Task: estimate the LAK on r2SCAN geometries result for the metal with the most spin at an O vacancy (charge +1) in low-density amorphous InGaZnO4 (5.24 g/cm³) (remark: not checked against measurements; a learned potential made the glass; the isotropic part lacks core polarization; such forms are almost never the stable ones; some sites may ionize in a larger cell).
Answer: isotropic ¹¹⁵In hyperfine coupling (mean over 12 sites where that is In) 3484 MHz, minimum isotropic ¹¹⁵In hyperfine coupling constant among 12 sites where that atom is In 1770 MHz, maximum isotropic ¹¹⁵In hyperfine coupling constant among 12 sites where that atom is In 5711 MHz and scatter (1σ) of the isotropic ¹¹⁵In hyperfine coupling (over 12 sites where that is In) 1212 MHz

Q: What does r²SCAN give for the metal with the most spin at an O vacancy (charge +1) in amorphous InZnO_x (In/Zn = 5/1) (remark: not checked against measurements; a learned potential made the glass; this method's Ga and In couplings were 30 to 70% too small in two measured radicals; the isotropic part lacks core polarization; such forms are almost never the stable ones; most sites may ionize in a larger cell)?
A: The isotropic ¹¹⁵In hyperfine coupling (mean over 10 sites where that is In) is 2806 MHz, the minimum isotropic ¹¹⁵In hyperfine coupling constant among 10 sites where that atom is In is 1308 MHz, the maximum isotropic ¹¹⁵In hyperfine coupling constant among 10 sites where that atom is In is 4020 MHz and the scatter (1σ) of the isotropic ¹¹⁵In hyperfine coupling (over 10 sites where that is In) is 901 MHz.

Q: What does r²SCAN give for an In atom (neighbours O at 2.07, 2.19, 2.22 and 2.60 Å; nearest metal Ga at 2.89 Å; 3.34 Å from the defect) with the most spin in its sphere at an O vacancy holding one H (charge 0; as H on metal; the missing O was bonded to 3 In; nearest metals In at 1.9 Å, In at 2.1 Å, Ga at 3.2 Å, In at 3.3 Å and In at 3.5 Å) in amorphous InGaO_x (In/Ga = 1/1) (remark: not checked against measurements; a learned potential made the glass; it may ionize in a larger cell; this method's Ga and In couplings were 30 to 70% too small in two measured radicals; the isotropic part lacks core polarization; this form is never the stable one in HSE06)?
A: The ¹¹⁵In Fermi contact hyperfine coupling is 7643 MHz, the principal value of A(¹¹⁵In) with the smallest magnitude is 7577 MHz, the second-strongest principal hyperfine coupling to the indium-115 nucleus is 7579 MHz and the A_max(¹¹⁵In) (hyperfine principal value of largest magnitude) is 7773 MHz.

Task: estimate the HSE06 on r2SCAN geometries result for an In atom (neighbours O at 2.06, 2.09 and 2.09 Å; nearest metal Zn at 3.05 Å; 1.82 Å from the defect) with the most spin in its sphere at an O vacancy (charge +1; the missing O was bonded to 1 In, 1 Ga and 2 Zn; nearest metals In at 1.8 Å, Zn at 2.4 Å, Zn at 2.4 Å, Ga at 2.7 Å and Zn at 3.4 Å) in amorphous indium gallium zinc oxide with an atomic ratio of In:Ga:Zn = 1:1:2 (remark: not checked against measurements; a learned potential made the glass; this method's Ga and In couplings were 30 to 70% too small in two measured radicals; the isotropic part lacks core polarization; this form is never the stable one in HSE06).
Answer: ¹¹⁵In Fermi contact hyperfine coupling 4816 MHz, principal value of A(¹¹⁵In) with the smallest magnitude 4699 MHz, second-strongest principal hyperfine coupling to the indium-115 nucleus 4702 MHz and A_max(¹¹⁵In) (hyperfine principal value of largest magnitude) 5046 MHz

Task: estimate the LAK on r2SCAN geometries result for an In atom (neighbours O at 2.06, 2.09, 2.22, 2.23 and 2.35 Å; nearest metal Zn at 3.26 Å; 2.27 Å from the defect) at an O vacancy (charge +1; the missing O was bonded to 4 In; nearest metals In at 1.7 Å, In at 2.2 Å, In at 2.3 Å, In at 2.4 Å and Zn at 3.7 Å) in amorphous In-Ga-Zn oxide (In:Ga:Zn = 5:1:6) (remark: not checked against measurements; a learned potential made the glass; it may ionize in a larger cell; the isotropic part lacks core polarization; this form is never the stable one in HSE06).
Answer: ¹¹⁵In Fermi contact hyperfine coupling 180 MHz, principal value of A(¹¹⁵In) with the smallest magnitude 180 MHz, second-strongest principal hyperfine coupling to the indium-115 nucleus 180 MHz and A_max(¹¹⁵In) (hyperfine principal value of largest magnitude) 181 MHz

Task: estimate the HSE06 on r2SCAN geometries result for an In atom (neighbours O at 2.05, 2.12, 2.15 and 2.24 Å; nearest metal Ga at 3.06 Å; 1.89 Å from the defect) with the most spin in its sphere at an O vacancy (charge +1; the missing O was bonded to 4 In; nearest metals In at 1.9 Å, In at 2.1 Å, In at 2.3 Å, In at 2.5 Å and Ga at 3.4 Å) in amorphous In-Ga oxide (In:Ga = 2:1) (remark: not checked against measurements; a learned potential made the glass; it may ionize in a larger cell; this method's Ga and In couplings were 30 to 70% too small in two measured radicals; the isotropic part lacks core polarization; this form is never the stable one in HSE06).
Answer: ¹¹⁵In Fermi contact hyperfine coupling 1541 MHz, principal value of A(¹¹⁵In) with the smallest magnitude 1505 MHz, second-strongest principal hyperfine coupling to the indium-115 nucleus 1506 MHz and A_max(¹¹⁵In) (hyperfine principal value of largest magnitude) 1613 MHz

Task: estimate the HSE06 on r2SCAN geometries result for an In atom (neighbours O at 2.10, 2.16, 2.18, 2.21 and 2.48 Å; nearest metal Zn at 3.11 Å; 5.29 Å from the defect) at an O vacancy holding one H (charge 0; as H on metal; the missing O was bonded to 2 In, 1 Ga and 1 Zn; nearest metals Zn at 2.0 Å, In at 2.3 Å, In at 2.3 Å, Ga at 2.3 Å and Ga at 3.3 Å) in amorphous indium gallium zinc oxide with an atomic ratio of In:Ga:Zn = 4:1:1 (remark: not checked against measurements; a learned potential made the glass; it may ionize in a larger cell; this method's Ga and In couplings were 30 to 70% too small in two measured radicals; the isotropic part lacks core polarization; this form is never the stable one in HSE06).
Answer: ¹¹⁵In Fermi contact hyperfine coupling 1130 MHz, principal value of A(¹¹⁵In) with the smallest magnitude 1094 MHz, second-strongest principal hyperfine coupling to the indium-115 nucleus 1097 MHz and A_max(¹¹⁵In) (hyperfine principal value of largest magnitude) 1200 MHz

Task: estimate the r²SCAN result for an In atom (neighbours O at 2.05, 2.13, 2.13, 2.28 and 2.28 Å; nearest metal In at 3.21 Å; 5.41 Å from the defect) at an O vacancy (charge +1; the missing O was bonded to 3 In; nearest metals In at 1.9 Å, In at 2.0 Å, In at 2.9 Å, In at 3.6 Å and In at 3.7 Å) in In2O3 (amorphous) (remark: not checked against measurements; a learned potential made the glass; it may ionize in a larger cell; this method's Ga and In couplings were 30 to 70% too small in two measured radicals; the isotropic part lacks core polarization; this form is never the stable one in HSE06).
Answer: ¹¹⁵In Fermi contact hyperfine coupling 79.8 MHz, principal value of A(¹¹⁵In) with the smallest magnitude 78.6 MHz, second-strongest principal hyperfine coupling to the indium-115 nucleus 78.8 MHz and A_max(¹¹⁵In) (hyperfine principal value of largest magnitude) 81.9 MHz

Q: What does HSE06 on r2SCAN geometries give for an In atom (neighbours O at 2.09, 2.09, 2.13, 2.16 and 2.21 Å; nearest metal Ga at 3.11 Å; 3.81 Å from the defect) at an O vacancy (charge +1; the missing O was bonded to 4 In; nearest metals In at 2.2 Å, In at 2.3 Å, In at 2.3 Å, Ga at 3.3 Å and Ga at 3.6 Å) in amorphous InGaO_x (In/Ga = 1/2) (remark: not checked against measurements; a learned potential made the glass; it may ionize in a larger cell; this method's Ga and In couplings were 30 to 70% too small in two measured radicals; the isotropic part lacks core polarization; this form is never the stable one in HSE06)?
A: The ¹¹⁵In Fermi contact hyperfine coupling is 120 MHz, the principal value of A(¹¹⁵In) with the smallest magnitude is 119 MHz, the second-strongest principal hyperfine coupling to the indium-115 nucleus is 119 MHz and the A_max(¹¹⁵In) (hyperfine principal value of largest magnitude) is 123 MHz.

Task: estimate the LAK on r2SCAN geometries result for an In atom (neighbours O at 2.08, 2.09, 2.13, 2.24 and 2.27 Å; nearest metal Ga at 2.99 Å; 2.59 Å from the defect) at an O vacancy (charge +1; the missing O was bonded to 3 In and 1 Ga; nearest metals Ga at 1.8 Å, In at 2.4 Å, In at 2.5 Å, In at 2.6 Å and Zn at 3.0 Å) in amorphous indium gallium zinc oxide with an atomic ratio of In:Ga:Zn = 1:3:2 (remark: not checked against measurements; a learned potential made the glass; the isotropic part lacks core polarization; this form is never the stable one in HSE06).
Answer: ¹¹⁵In Fermi contact hyperfine coupling 76.0 MHz, principal value of A(¹¹⁵In) with the smallest magnitude 72.0 MHz, second-strongest principal hyperfine coupling to the indium-115 nucleus 73.0 MHz and A_max(¹¹⁵In) (hyperfine principal value of largest magnitude) 83.0 MHz

Q: What does LAK on r2SCAN geometries give for an In atom (neighbours O at 2.08, 2.11, 2.18, 2.18 and 2.49 Å; nearest metal Ga at 3.20 Å; 5.49 Å from the defect) at an O vacancy (charge +1; the missing O was bonded to 1 In and 2 Ga; nearest metals Ga at 1.8 Å, In at 2.1 Å, Ga at 2.6 Å, Ga at 3.4 Å and Ga at 3.7 Å) in amorphous indium gallium zinc oxide with an atomic ratio of In:Ga:Zn = 2:3:1 (remark: not checked against measurements; a learned potential made the glass; the isotropic part lacks core polarization; this form is never the stable one in HSE06)?
A: The ¹¹⁵In Fermi contact hyperfine coupling is 43.3 MHz, the principal value of A(¹¹⁵In) with the smallest magnitude is 42.6 MHz, the second-strongest principal hyperfine coupling to the indium-115 nucleus is 42.7 MHz and the A_max(¹¹⁵In) (hyperfine principal value of largest magnitude) is 44.5 MHz.

Task: estimate the HSE06 on r2SCAN geometries result for an In atom (neighbours O at 2.07, 2.14, 2.17 and 2.33 Å; nearest metal Zn at 3.01 Å; 2.53 Å from the defect) at an O vacancy (charge +1; the missing O was bonded to 1 In and 3 Zn; nearest metals Zn at 1.9 Å, Zn at 2.5 Å, In at 2.5 Å, Zn at 2.7 Å and Zn at 3.0 Å) in amorphous In-Zn oxide (In:Zn = 1:2) (remark: not checked against measurements; a learned potential made the glass; this method's Ga and In couplings were 30 to 70% too small in two measured radicals; the isotropic part lacks core polarization; this form is never the stable one in HSE06).
Answer: ¹¹⁵In Fermi contact hyperfine coupling 1971 MHz, principal value of A(¹¹⁵In) with the smallest magnitude 1906 MHz, second-strongest principal hyperfine coupling to the indium-115 nucleus 1908 MHz and A_max(¹¹⁵In) (hyperfine principal value of largest magnitude) 2099 MHz